Simulation summary

According to r2SCAN+rVV10, monoclinic RbGaSe2 (C2/c) has a net spin moment of 0.00 μB per atom.
At the r2SCAN+rVV10 level, Zr3SnC (Pm-3m) shows a net spin moment of 0.00 μB per atom.
At the r2SCAN+D4 level, rhombohedral PrIrCl (R-3m) (remark: 4f moments left out) shows a net spin moment of 0.00 μB per atom.
At the r2SCAN level, tetragonal Zr4RhGa (I422) shows a net spin moment of 0.00 μB per atom.
At the r2SCAN level, trigonal SrCd2As2 (P-3m1) shows a net spin moment of 0.00 μB per atom.
At the r2SCAN level, monoclinic K2Sr3Br8 (C2) shows a net spin moment of 0.00 μB per atom.
At the HSE06+D3 level, BiInO4 (P2/c) shows a net spin moment of 0.00 μB per atom.
According to PBEsol, triclinic La36NbW5O72 (P-1) has a net spin moment of 0.00 μB per atom.
At the r2SCAN+rVV10 level, triclinic Fe2Co13 (P-1) shows a net spin moment of 1.95 μB per atom.
At the r2SCAN+rVV10 level, rock-salt SnAs (Fm-3m) shows a net spin moment of 0.00 μB per atom.
According to r2SCAN, tetragonal GdOs2Al2B (P4/mmm) has a net spin moment of 1.20 μB per atom.
At the r2SCAN level, Ta5Ni (C2/m) shows a net spin moment of 0.00 μB per atom.
According to optB86b-vdW, monoclinic LaSbOSe2 (P21/m) has a net spin moment of 0.00 μB per atom.
At the r2SCAN level, hexagonal HoPdIn (P-62m) (remark: 4f moments left out) shows a net spin moment of 0.00 μB per atom.
According to r2SCAN, monoclinic Ta3NbV4O20 (Pm) has a net spin moment of 0.00 μB per atom.
At the r2SCAN level, orthorhombic DyRhZn (Pnma) (remark: 4f moments left out) shows a net spin moment of 0.00 μB per atom.